Calculated properties

Compound  Space group  Theory  Remark  Result
InNdZn  P63/mmc, no. 194  DFT (r2SCAN)  metallic, and in good metals electrons carry most of the heat  bulk over shear modulus 1.35; longitudinal sound speed 4.21 km/s; transverse sound speed 2.57 km/s; mean sound speed 2.83 km/s; Debye temperature 291 K; minimum lattice thermal conductivity 0.62 W/(m K)
AgO2PoRb5  P4/mmm, no. 123  r2SCAN+rVV10  -  mean Bader charge (Rb) 0.77 e; mean Bader charge (Ag) 0.16 e; mean Bader charge (Po) -1.43 e; mean Bader charge (O) -1.28 e
LaMn2GeN  Cmcm  DFT (r2SCAN)  -  mean Bader basin volume (La) 20.3 Å³; mean Bader basin volume (Mn) 13.1 Å³; mean Bader basin volume (Ge) 22.7 Å³; mean Bader basin volume (N) 14.2 Å³
Rb3Au3Sb2  R-3m  r2SCAN+rVV10 shifted to the HSE06 gap  -  refractive index at long wavelengths 2.98; electronic permittivity 8.86; refractive index at 589 nm 4.11; birefringence at long wavelengths 0.027; birefringence at 589 nm 0.007; onset of direct absorption at 1 per μm 1.86 eV
Au2Ca  P6/mmm, no. 191  DFT (r2SCAN)  -  width of hyperbolic range 0.48 eV; mean interband ε2 from 800 to 2500 nm 5.3
La  Im-3m  DFT (r2SCAN)  -  unscreened plasma energy of free electrons 4.88 eV; lowest plasmon 8.49 eV; plasmonic quality −ε1/ε2 at 633 nm 0.55; sunlight absorbed by an opaque piece 28 %; daylight through a 10 nm film 22 %; mean interband ε2 from 800 to 2500 nm 51
AlB4H16K  Fddd, no. 70  r2SCAN shifted to the HSE06 gap  -  refractive index at 589 nm (along a) 1.58; refractive index at 589 nm (along b) 1.54; refractive index at 589 nm (along c) 1.58
AgAuGa2Sc4  R-3m, no. 166  DFT (r2SCAN)  -  bulk modulus 94 GPa